First-principles data

[HSE06 on r²SCAN geometries] InGaZnO4 in the amorphous phase, O atom (bonded to 3 In at 2.09 to 2.18 Å), defect-free, melt-quenched sample 8 (remark: such values missed their lab check; a learned potential made the glass): nuclear quadrupole coupling constant C_Q of ¹⁷O = 5.35 MHz
[transition-state theory on ωB97M-V//r²SCAN+rVV10] amorphous SiO2 with 4.1 OH per nm², reaction [C4H10O2Si]H* + Hf(NMe2)4 → [C4H10O2Si]Hf(NMe2)3* + HNMe2 (Hf(NMe2)4 = tetrakis(dimethylamido)hafnium) at a full inhibitor layer of butyltrihydroxysilane (bound by Si(nBu)(OH)3 + H* → SiC4H11O2* + H2O; 2.8 per nm²), 1.45 nm² cell, gas at 10 Pa (remark: not checked against measurements; an upper limit; one patch of a glass that a learned potential made; the slab has a lower form; with estimated vibrations): log10 of the net rate per site in s⁻¹ at 150 °C, ignoring competing reactions = 4.1, log10 of the net rate per site in s⁻¹ at 250 °C, ignoring competing reactions = 4.1, log10 of the net rate per site in s⁻¹ at 350 °C, ignoring competing reactions = 4.0
[HSE06-D3(BJ)//r²SCAN+rVV10] OH-terminated amorphous HfO2 (6.7 OH nm⁻²), reaction O-H* + Hf(MeCp)2Me(OMe) → O-Hf(MeCp)2(OMe)* + CH4 (Hf(MeCp)2Me(OMe) = methoxo(methyl)bis(methylcyclopentadienyl)hafnium) at a full inhibitor layer of (dimethylamino)trimethylsilane (bound by SiMe3(NMe2) + H* → SiC3H9* + C2H7N; 2.5 per nm²), less one molecule per cell,, surface cell area 1.19 nm² (remark: not checked against measurements; a spectator ligand has slipped on or left its metal; one patch of a glass that a learned potential made; the separated products may be too high): reaction energy including product desorption, relative to the separated reactants = -1.26 eV
[rev-vdW-DF2//r²SCAN+rVV10] bare Mo(110), triethylaluminium adsorbed on a full inhibitor layer of butanethiol (bound by BuSH → C4H9S* + ½ H2; 5.9 per nm²), 1.54 nm² cell (remark: not checked against measurements): E_ads of the molecule (negative = bound) = -0.49 eV
[r²SCAN+rVV10] clean ruthenium (0001) surface, trimethylaluminium adsorbed on a full inhibitor layer of bis(dimethylamino)dimethylsilane (bound by SiMe2(NMe2)2 → SiC6H17N2* + ½ H2; 1.9 per nm²), less one molecule per cell,, surface cell area 1.57 nm²: minimum interatomic distance between Al of the adsorbed molecule and Ru of the substrate surface = 2.50 angstrom, Al height of the precursor above the pristine layer's top heavy atom = -2.7 angstrom, net Bader charge of the adsorbed molecule = 0.26 e
[PBEsol] diffusion of the pair of substitutional As and a vacancy on Si sites along the Σ5 (310)[001] symmetric tilt grain boundary in diamond-cubic Si, q = 0 (remark: not checked against measurements): activation energy for migration along [001] = 1.80 eV, activation energy for migration along [1-30] = 1.80 eV, migration barrier along the easiest direction, referenced to bulk = 0.83 eV, migration barrier in the easiest direction minus the bulk's, plus the segregation energy = 0.01 eV